When an additional O atom in a-Ni50Zr50 (avg. across cells) is calculated with r²SCAN (remark: not checked against measurements; a site's energy may be too low, if the glass itself settled; a most stable site has a host atom moved to another place, and a lower one may have been missed; a learned potential made the glass), the zero-point correction to the solution energy at the most stable site (from triplet O2 gas) is 0.02 eV and the ZPE contribution to the diffusion activation energy is -0.02 eV.